Calculated properties

Ni6TiSi3Ge [Amm2]; vdW-DF-C09 (remark: doubtful: it includes the strain energy of another functional's geometry); excess enthalpy over a mechanical mixture of P-6m2 Ni6TiGe4 and P-6m2 Ni6TiSi4 -6.583 meV/atom
BaLa2Se3 [P-3m1]; DFT-r2SCAN; lattice parameter along the a axis 4.406 Å; c-axis lattice parameter 10.97 Å
TaMoS2Se2 [Pmc21], sheet, 4 layers; r2SCAN+rVV10 (remark: doubtful); workfunction 5.92 eV
SrRh4Si3 (strontium rhodium silicide) [P4/mmm, #123]; DFT-r2SCAN; lattice parameter along the a axis 4.051 Å; c-axis lattice parameter 8.093 Å